{"formula": "hexagonal NNi3", "case": "S-on-N substitution (S_{N}), x_S = 25%", "xc": "vdW-DF-cx", "DOS within ~0.4 eV of E_F [states/eV per atom]": 0.660}
{"formula": "Mg-Y-Ag compound MgY3Ag4", "sg": "P4/mmm", "case": "neutral Mg vacancy (V_{Mg}), 32-atom supercell, referenced to the pure elements", "xc": "DFT-LDA", "remark": "doubtful: it includes the strain energy of another functional's geometry", "defect formation energy [eV]": 2.1}
{"formula": "Ti-Co-Al compound TiCo2Al", "sg": "Imm2", "case": "(100)-oriented surface, 6.2 Å thick layer", "xc": "r²SCAN", "computed energy band gap [eV]": 0.0}
{"formula": "AsP", "case": "Ge substituting for As in a sheet, 6.25% Ge", "xc": "DFT-LDA", "net spin magnetic moment per cell [μB]": 1, "highest spin moment of any atom [μB]": 0.446}
{"formula": "MgCd4O5", "sg": "I4/mmm", "xc": "MACE-MPA-0 (machine-learned potential)", "cell volume per atom [Å3/atom]": 13}
{"formula": "ScAlTiO5 (scandium aluminum titanium oxide)", "sg": "Cmc21", "case": "N-on-O substitution (N_{O}) (site 4 of 5), substituted fraction x = 1/30", "xc": "HSE", "lattice parameter a [Å]": 3.752, "unit-cell parameter b [Å]": 9.865, "c [Å]": 9.774, "average distance from the dopant site to its 3 nearest neighbors [Å]": 2.033, "ΔV/V (per-atom volumes) [%]": 0.504}
{"formula": "CuV2O6 (copper vanadium oxide)", "sg": "P-1", "case": "(110)-oriented surface, 6.4 Å thick layer", "xc": "GGA-PBEsol", "magnetic moment [μB/atom]": 0.1}
{"formula": "NiHfP2 (nickel hafnium phosphide)", "sg": "P4/nmm", "case": "neutral native P interstitial (P_{i}), 32-atom supercell, referenced to the pure elements", "xc": "PET-OMat-S (machine-learned potential)", "defect formation energy [eV]": 3.9}
{"formula": "V2Fe3Si", "sg": "P63/mmc", "case": "(10-10) surface, 8.0 Å film", "xc": "MACE-MPA-0 (machine-learned potential)", "surface energy per unit area [J m-2]": 2.7}
{"formula": "ZrTiPt2Si2", "sg": "R3m", "case": "neutral Pt vacancy (next to 4 Si, 1 Ti and 3 Zr), 24-atom cell", "xc": "r²SCAN", "mean outward relaxation of the nearest neighbours around the defect [Å]": -0.123, "largest atomic shift in the host crystal [Å]": 0.314}
{"formula": "In3GaAl3N7 (indium gallium aluminum nitride)", "sg": "R3m", "case": "C-on-N substitution (C_{N}) (site 3 of 7), substituted fraction x = 1/21", "xc": "r²SCAN+D4", "ΔE_sub [eV]": 3.9}
{"formula": "enargite-type Cu3S4Sb", "case": "As-on-S substitution (As_{S}) (site 2 of 3), substituted fraction x = 1/16", "xc": "HSE", "DOS within ~0.4 eV of E_F [states/eV per atom]": 0.149}